HSE predicts that hexagonal Ni₃Fe₃SbAs₂ in P6̄2m (remark: not the ground state; doubtful: the cell and its end members may not have kept one structure) has a formation energy referenced to the P6̄2m phases of FeNiAs and FeNiSb of -0.964 meV atom⁻¹.